{"compound": "Au2AsPSe8", "space_group": "P1", "method": "rVV10", "remark": "doubtful", "hole effective mass (harmonic mean over directions) [m_e]": 0.987}
{"compound": "Li2InCl3", "space_group": "Immm, orthorhombic", "method": "BEEF-vdW", "hole effective mass (harmonic mean over directions) [m_e]": 0.862}
{"compound": "RbCdYBr3Cl3", "space_group": "P1, triclinic", "method": "DFT (PBEsol)", "remark": "doubtful", "hole effective mass (harmonic mean over directions) [m_e]": 2.437}
{"compound": "aluminum monoxycarbide (Al2CO)", "space_group": "I-42d, tetragonal", "method": "DFT (r2SCAN)", "hole effective mass (harmonic mean over directions) [m_e]": 1.310, "energy relative to the P-4m2 phase [meV atom⁻¹]": 1.27}
{"compound": "AgSbTe", "space_group": "C2/c, monoclinic", "method": "DFT (r2SCAN)", "remark": "doubtful", "hole effective mass (harmonic mean over directions) [m_e]": 0.279}
{"compound": "Sn2GeSe6", "space_group": "R-3", "method": "DFT (LDA)", "remark": "doubtful: the gap is so narrow that the bands may be inverted", "hole effective mass (harmonic mean over directions) [m_e]": 0.376}
{"compound": "KAlTe2", "space_group": "C2, monoclinic", "method": "vdW-DF3-opt1", "hole effective mass (harmonic mean over directions) [m_e]": 1.073}
{"compound": "KSnSeS2", "space_group": "P1, triclinic", "method": "r2SCAN+D3(BJ)", "hole effective mass (harmonic mean over directions) [m_e]": 1.572, "mixing enthalpy with respect to P-1 KSnS3 and P-1 KSnSe3 [meV atom⁻¹]": 11.39}
{"compound": "Ba2Sr2SSe3", "space_group": "Pmmm, orthorhombic", "method": "WC", "hole effective mass (harmonic mean over directions) [m_e]": 0.439, "maximum zone-centre vibrational frequency of the computational cell [cm-1]": 213.4}
{"compound": "Mg4ZnO5", "space_group": "I4/mmm", "method": "PBEsol+D3(BJ)", "hole effective mass (harmonic mean over directions) [m_e]": 0.836}
{"compound": "In3Al2P4As", "space_group": "Imm2, orthorhombic", "method": "DFT (r2SCAN)", "hole effective mass (harmonic mean over directions) [m_e]": 0.255}
{"compound": "Rb3TaTeSePo2", "space_group": "Cm, monoclinic", "method": "DFT (PBEsol)", "hole effective mass (harmonic mean over directions) [m_e]": 0.703, "maximum zone-centre vibrational frequency of the computational cell [cm-1]": 279.4, "mixing enthalpy with respect to Fmm2 Rb3TaSe2Po2 and Fmm2 Rb3TaTe2Po2 [meV atom⁻¹]": -2.249}
{"compound": "Li2MgBr3Cl", "space_group": "Amm2, orthorhombic", "method": "BLYP", "hole effective mass (harmonic mean over directions) [m_e]": 1.007}
{"compound": "Mo3S2Se3Te", "space_group": "Cm", "method": "r2SCAN+D3(BJ)", "hole effective mass (harmonic mean over directions) [m_e]": 0.932}
{"compound": "YCa2SbO6", "space_group": "R3, rhombohedral", "method": "DFT (PBEsol)", "hole effective mass (harmonic mean over directions) [m_e]": 3.077, "Voigt–Reuss–Hill shear modulus [GPa]": 69.12, "VRH-averaged elastic modulus E [GPa]": 177.8, "elastic stiffness constant C11 [GPa]": 254.7, "elastic stiffness constant C12 [GPa]": 113.7}
{"compound": "Na2LiAgAu2C6", "space_group": "C2", "method": "r2SCAN+D4", "hole effective mass (harmonic mean over directions) [m_e]": 1.073}
{"compound": "InMnGaF6", "space_group": "P312, trigonal", "method": "DFT (PBEsol)", "hole effective mass (harmonic mean over directions) [m_e]": 3.608, "Voigt–Reuss–Hill shear modulus [GPa]": 11.52, "VRH-averaged elastic modulus E [GPa]": 31.32, "elastic stiffness constant C11 [GPa]": 75.24, "elastic stiffness constant C12 [GPa]": 49.09, "elastic stiffness constant C13 [GPa]": 24.00}
{"compound": "Na2CdSiSe2Te2", "space_group": "C2, monoclinic", "method": "PBEsol+D3", "hole effective mass (harmonic mean over directions) [m_e]": 0.974}
{"compound": "HfHgSe2", "space_group": "R-3m", "method": "DFT (r2SCAN)", "hole effective mass (harmonic mean over directions) [m_e]": 0.843}
{"compound": "CdAl4As4S", "space_group": "R3m, rhombohedral", "method": "MVS", "hole effective mass (harmonic mean over directions) [m_e]": 0.410}
{"compound": "Li2ZrGeN2O2", "space_group": "Pmm2, orthorhombic", "method": "DFT (LDA)", "remark": "doubtful", "hole effective mass (harmonic mean over directions) [m_e]": 0.765}
{"compound": "Cs2HfBrI5", "space_group": "I4mm", "method": "DFT (PBEsol)", "remark": "doubtful", "hole effective mass (harmonic mean over directions) [m_e]": 0.718}
{"compound": "CaTc2O8", "space_group": "P-3m1, trigonal", "method": "r2SCAN+D3(BJ)", "remark": "doubtful", "hole effective mass (harmonic mean over directions) [m_e]": 3.192}
{"compound": "ScBiAs2O8", "space_group": "Pnc2, orthorhombic", "method": "DFT (r2SCAN)", "hole effective mass (harmonic mean over directions) [m_e]": 0.916, "maximum zone-centre vibrational frequency of the computational cell [cm-1]": 846.0, "mixing enthalpy with respect to Pbcn BiAsO4 and Pbcn ScAsO4 [meV atom⁻¹]": 26.28}